Simulation summary

Within PBEsol, neutral V_La (14-fold site) in La9In3C2 (P-3m1) (supercell of 28 atoms) is found to have a density of states within about 0.4 eV of the Fermi energy of 0.873 states/eV per atom.
Within HISS, the (11-20) face of Sc2Pd3Sn2 (R3m) (d_slab = 11.3 Å) is found to have a density of states within about 0.2 eV of the Fermi energy of 0.483 states/eV per atom.
Within PBEsol, BaIn2Te4 (I422) is found to have a theoretical direct gap Eg,dir of 1.086 eV.
The (100) face of ZrPd6Au2 (C2/m) (d_slab = 12.6 Å) was studied in HSE06, where its theoretical energy gap equals 0.00 eV.
CrP2 (C2/m) was studied in PBEsol+DMFT, where its largest long-lived d-shell local moment in the paramagnetic state equals 0.100 μ_B, its instantaneous d-shell moment (maximum over sites) equals 1.835 μ_B and its QP mass enhancement equals 1.157.
Within HSE06, the (100) surface of YNi4Sb2 (P42/mnm) (7.4 Å film) is found to have a theoretical energy gap of 0.00 eV.
The (110) face of MnAlSi (I4mm) (d_slab = 4.2 Å) was studied in HSE06+SOC, where its maximum site-projected spin moment equals 3.216 μ_B and its maximum on-site orbital magnetic moment (absolute value) equals 0.023 μ_B.
Within HSE06, Pd2Sn2Te5Se3 (P1) (remark: doubtful: it includes the strain energy of another functional's geometry) is found to have an E_form of -0.18 eV atom⁻¹.
The (11-20) surface of CrTi2ZrN4 (R3m) (4.6 Å film) was studied in PBEsol+DMFT, where its largest long-lived d-shell local moment in the paramagnetic state equals 1.494 μ_B and its instantaneous d-shell moment (maximum over sites) equals 2.221 μ_B.
Within r2SCAN, P_Se (site 3 of 4) in TiMo3Se8 (Pmm2) (1 of 16 replaced) (remark: doubtful: it includes the strain energy of another functional's geometry) is found to have a substitution energy E_sub of 1.33 eV.
Within r2SCAN, the (11-20) surface of Sr3Bi2 (P-3m1) (5.6 Å film) is found to have a γ_surf of 0.52 J/m^2.
Cd_Cu in beta-CuGaO2 (1 of 8 replaced) was studied in GAM, where its theoretical energy separation between the highest filled and lowest empty states equals 0.000 eV.
Bi_Ge (site 7 of 7) in SnSi6Ge7 (Cm) (1 of 21 replaced) was studied in MS-PBEl, where its theoretical widest band gap in the vicinity of the Fermi level equals 0.520 eV and its theoretical energy separation between the highest filled and lowest empty states equals 0.000 eV.
Within PBEsol, neutral C_i in MgLaSn (P4/nmm) (supercell of 24 atoms) is found to have a density of states within about 0.4 eV of the Fermi energy of 0.618 states/eV per atom.
Au5Ag4Ge (P4/mmm) was studied in PBEsol, where its E_form equals -0.02 eV atom⁻¹.
The (110) surface of RaF2 (Fm-3m) (6.7 Å film) was studied in r²SCAN+D4+SOC, where its theoretical energy gap equals 5.68 eV.